Simulation summary

[r2SCAN] Rb2SrBeH6 [Fm-3m]: enthalpy of formation = -0.2 eV/atom
[r2SCAN] Ti4MgNa4Te9 [P3m1]: enthalpy of formation = -1.0 eV/atom
[r2SCAN] Cu5Si2 [Pmmn]: enthalpy of formation = 0.0 eV/atom
[r2SCAN] Cs4LiMgFe2C12N12 [R-3m]: enthalpy of formation = -0.3 eV/atom
[r2SCAN+rVV10] HgNaAs [Cmcm]: enthalpy of formation = -0.3 eV/atom
[PBEsol] Cr2GeC [P63/mmc]: enthalpy of formation = -0.2 eV/atom
[r2SCAN+rVV10] Al2RhSe5 [C2/m]: enthalpy of formation = -0.8 eV/atom
[r2SCAN+rVV10] Bi2NaSbO6 [Pbcn], spin polarization neglected: enthalpy of formation = -1.6 eV/atom
[r2SCAN] Al2InMn [P4/mmm]: enthalpy of formation = 0.0 eV/atom
[r2SCAN+U] MoPO4 [Cmcm]: enthalpy of formation = -2.3 eV/atom
[r2SCAN+rVV10] La2SbO5 [P-1]: enthalpy of formation = -3.0 eV/atom
[r2SCAN] HfLaO [Pbcm]: enthalpy of formation = -2.0 eV/atom
[r2SCAN+rVV10] FeSi3P5 [P1]: enthalpy of formation = -0.2 eV/atom
[r2SCAN+U+rVV10] Fe4SiCl12F4 [F-43m]: enthalpy of formation = -1.5 eV/atom
[r2SCAN] USmNaO5 [P21/c]: enthalpy of formation = -3.2 eV/atom
[r2SCAN] SnBa4C3 [C2/m]: enthalpy of formation = -0.3 eV/atom
[r2SCAN] Cu7O3 [Cmce]: enthalpy of formation = -0.4 eV/atom
[r2SCAN+rVV10] BiYPb3Se3 [Pm-3m]: enthalpy of formation = -0.8 eV/atom
[r2SCAN] Fe6Cd4Te13 [I-43m]: enthalpy of formation = -0.1 eV/atom
[r2SCAN] Zn3GdO4 [P-1]: enthalpy of formation = -2.1 eV/atom
[r2SCAN] Ga2Cu2O5 [P-1]: enthalpy of formation = -1.5 eV/atom
[r2SCAN+rVV10] TiO(NO3)2 [P21/c]: enthalpy of formation = -1.2 eV/atom
[r2SCAN] In2Mg2BaN4 [I41/a]: enthalpy of formation = -0.6 eV/atom
[r2SCAN] Pd2Co7B [Cmcm]: enthalpy of formation = 0.0 eV/atom
[r2SCAN+rVV10] AlGeBi [Pm]: enthalpy of formation = 0.1 eV/atom
[r2SCAN] Cu4HfMg [F-43m]: enthalpy of formation = -0.1 eV/atom
[r2SCAN] MoGa2BaS6 [Pc]: enthalpy of formation = -1.2 eV/atom
[r2SCAN] LiV6O15 [Cm]: enthalpy of formation = -2.5 eV/atom
[r2SCAN] Al5Sr3P [P21/m]: enthalpy of formation = -0.5 eV/atom
[r2SCAN+rVV10] MgAl2TeSe3 [P1]: enthalpy of formation = -1.0 eV/atom
[r2SCAN+rVV10] GaHg2LiS4 [I-4]: enthalpy of formation = -0.7 eV/atom
[r2SCAN] NbLaO [P21/m]: enthalpy of formation = -2.0 eV/atom